First-principles data

BEEF-vdW on rescaled rev-vdW-DF2 geometries run on Si-terminated IrSi(011) slab with H substituted at one Si site 1.5 Å below the surface, b < a < c, H relaxed to the side of the vacancy, includes forming the vacancy (remark: the same calculation in rev-vdW-DF2 missed its lab check on pure metals; reference state: a whole plane shifted sideways, so it may depend on the slab's size) finished: segregation energy E_seg with respect to the same type of site at a depth of 4.5 Å (negative if this site is favoured) = -0.21 eV